Simulation summary

| compound | symmetry | system | theory | remark | γ_surf [J/m^2] |
|---|---|---|---|---|---|
| orthorhombic titanium platinum silicide (TiPtSi2) | Pmn21, no. 31 | (100) face, 8.1 Å film | PBEsol | doubtful: it includes the strain energy of another functional's geometry | 1.32 |
| cubic intermetallic ScHfCo2 | Fm-3m, no. 225 | (110) face, 8.9 Å film | PBE | - | 1.72 |
| orthorhombic intermetallic Ta2Mo | Fmmm, no. 69 | (001) face, 6.8 Å film | EAM (force field) | - | 2.14 |
| orthorhombic gallium sulfide (Ga2S3) | Imm2, no. 44 | (100) face, 5.4 Å film | LDA | - | 0.67 |
| tetragonal AuPS4 | I-4, no. 82 | (100) face, 9.8 Å film | vdW-DF-cx | doubtful: it includes the strain energy of another functional's geometry | -0.09 |
| α-MoSi2 | - | (001) face, 3.9 Å film | vdW-DF-cx | doubtful: it includes the strain energy of another functional's geometry | 2.70 |
| half-Heusler MnPtSb | - | (110) face, 8.8 Å film | BLYP | doubtful: it includes the strain energy of another functional's geometry | 0.60 |
| trigonal indium gallium aluminum nitride (InGaAlN3) | P3m1, no. 156 | (11-20) face, 9.9 Å film | PET-OMat-S (machine-learned potential) | - | 1.40 |